Simulation summary

With ωB97X-D3(BJ), we obtain for gaseous Si2H3⁻ (singlet, anion of: disilenyl radical) a Si–Si separation of 2.168 angstrom, a shortest distance between bonded silicon and hydrogen atoms of 1.503 angstrom and a largest bond distance r(Si–H) of 1.535 angstrom.
With B3LYP-D4/C-PCM, we obtain for the second transition state in the aqueous cleavage of the Si-Si bond of SiH2(OH)-Si(SiH3)(GeH3)2 (a cluster model of SiGe) by OH⁻ (3 further explicit waters, etchant at 1 mol/L, direct path with no adduct; at this point: H transfer) a Si–Si(leaving group) distance of 3.941 angstrom and an unsigned wavenumber of the imaginary mode of 1585 cm-1.
With B3LYP-D4/C-PCM, we obtain for the first transition state in the aqueous cleavage of the Si-Si bond of Si(SiH3)2(OH)-SiH3 (a cluster model of silicon) by water (helped by F⁻) (3 further explicit waters, etchant at 1 mol/L, direct path with no adduct; at this point: Si-O forms, Si-Si breaks and H transfer) a Si–Si(leaving group) distance of 3.693 angstrom, an unsigned wavenumber of the imaginary mode of 35 cm-1, a forming Si–O bond distance of 1.680 angstrom and an angle θ between the incipient bond and the bond to the leaving group (LG) of 167 degrees.
Calculations on the third transition state in the aqueous cleavage of the Si-Si bond of SiH(SiH3)2-SiH3 (a cluster model of silicon) by water (helped by NH3) (3 further explicit waters, etchant at 1 mol/L, associative path; at this point: H transfer) with B3LYP-D4/C-PCM yield a Si–Si(leaving group) distance of 4.010 angstrom and an unsigned wavenumber of the imaginary mode of 985 cm-1.
With B3LYP-D4/C-PCM, we obtain for the third transition state in the aqueous cleavage of the Si-Si bond of Si(SiH3)(OH)2-SiH3 (a cluster model of silicon) by NH2O⁻ (3 further explicit waters, etchant at 1 mol/L, associative path; at this point: H transfer) a Si–Si(leaving group) distance of 4.124 angstrom and an unsigned wavenumber of the imaginary mode of 1016 cm-1.
With B3LYP-D4/C-PCM, we obtain for the second transition state in the aqueous oxidation of the Si-Si bond of SiF2-Si on an edge of a ten-atom cage cut from silicon and capped with H, as on a (100) face (a cluster model of silicon) by HO2⁻ (3 further explicit waters, etchant at 1 mol/L, multistep oxidation; at this point: Si-O forms, Si-Si breaks, O-O breaks and H transfer) a Si–Si(leaving group) distance of 2.514 angstrom and an unsigned wavenumber of the imaginary mode of 396 cm-1.
Calculations on the intermediate in the aqueous cleavage of the Si-Si bond of Si(OSiH3)(SiH3)2-SiH3 (a cluster model of silicon under its native oxide) by HF2⁻ (3 further explicit waters, etchant at 1 mol/L, direct path with no adduct; at this point: with the bond broken and a new group on the center) with B3LYP-D4/C-PCM yield a Si–Si(leaving group) distance of 3.847 angstrom, a silicon–fluorine distance in the new bond of 1.649 angstrom and an angle between the newly bound group and the leaving group at the reaction center of 173 degrees.
With B3LYP-D4/C-PCM, we obtain for the second intermediate in the aqueous oxidation of the Si-Si bond of Si(OSiH3)(SiH3)2-SiH3 (a cluster model of silicon under its native oxide) by HO2⁻ (3 further explicit waters, etchant at 1 mol/L, multistep oxidation; at this point: adduct) a Si–Si(leaving group) distance of 2.357 angstrom.
Calculations on the intermediate in the aqueous cleavage of the Si-Si bond of Si(OH)-Si across the dimer of a nine-atom cage cut from Si(100) and capped with H (a cluster model of silicon) by water (3 further explicit waters, in pure water, direct path with no adduct; at this point: with the bond broken and a new group on the center) with B3LYP-D4/C-PCM yield a Si–Si(leaving group) distance of 4.046 angstrom.
Calculations on the intermediate in the aqueous cleavage of the Si-Si bond of Si(OH)3-SiH3 (a cluster model of silicon) by HF with acetic acid (3 further explicit waters, etchant at 1 mol/L, its parts already together, associative path; at this point: adduct) with B3LYP-D4/C-PCM yield a Si–Si(leaving group) distance of 2.349 angstrom, a silicon–fluorine distance in the new bond of 1.849 angstrom and an angle between the newly bound group and the leaving group at the reaction center of 84 degrees.
With B3LYP-D4/C-PCM, we obtain for the second transition state in the aqueous cleavage of the Si-Si bond of SiH2(OH)-SiH2CH3 (a cluster model of carbon-doped silicon) by OH⁻ (3 further explicit waters, etchant at 1 mol/L, associative path; at this point: Si-Si breaks and H transfer) a Si–Si(leaving group) distance of 3.072 angstrom and an unsigned wavenumber of the imaginary mode of 128 cm-1.
Calculations on the first intermediate in the aqueous cleavage of the Si-Si bond of SiF-Si at a corner of a ten-atom cage cut from silicon and capped with H, as on a (111) face (a cluster model of silicon) by HF2⁻ (3 further explicit waters, etchant at 1 mol/L, associative path; at this point: adduct) with B3LYP-D4/C-PCM yield a Si–Si(leaving group) distance of 2.357 angstrom.
Calculations on the first transition state in the aqueous oxidation of the Si-Si bond of Si(OH)F-Si on an edge of a ten-atom cage cut from silicon and capped with H, as on a (100) face (a cluster model of silicon) by H2O2 (3 further explicit waters, etchant at 1 mol/L, multistep oxidation; at this point: Si-O forms and H transfer) with B3LYP-D4/C-PCM yield a Si–Si(leaving group) distance of 2.363 angstrom, an unsigned wavenumber of the imaginary mode of 489 cm-1, a forming Si–O bond distance of 1.999 angstrom and an angle θ between the incipient bond and the bond to the leaving group (LG) of 86 degrees.
Calculations on the third transition state in the aqueous cleavage of the Si-Si bond of SiH(OSiH3)2-SiH3 (a cluster model of silicon's native oxide) by F⁻ (3 further explicit waters, etchant at 1 mol/L, associative path; at this point: Si-O forms) with B3LYP-D4/C-PCM yield a Si–Si(leaving group) distance of 4.499 angstrom, an unsigned wavenumber of the imaginary mode of 67 cm-1, a forming Si–O bond distance of 2.214 angstrom and an angle θ between the incipient bond and the bond to the leaving group (LG) of 47 degrees.
With B3LYP-D4/C-PCM, we obtain for the third transition state in the aqueous cleavage of the Si-Si bond of Si(OH)3-SiH3 (a cluster model of silicon) by OH⁻ with N(CH3)4⁺ (3 further explicit waters, etchant at 1 mol/L, its parts already together, associative path; at this point: H transfer) a Si–Si(leaving group) distance of 4.136 angstrom and an unsigned wavenumber of the imaginary mode of 1020 cm-1.
Calculations on the second intermediate in the aqueous cleavage of the Si-Si bond of Si(OH)-Si across the dimer of a nine-atom cage cut from Si(100) and capped with H (a cluster model of silicon) by F⁻ (3 further explicit waters, etchant at 1 mol/L, associative path; at this point: with the bond broken and a new group on the center) with B3LYP-D4/C-PCM yield a Si–Si(leaving group) distance of 4.469 angstrom, a silicon–fluorine distance in the new bond of 1.651 angstrom and an angle between the newly bound group and the leaving group at the reaction center of 158 degrees.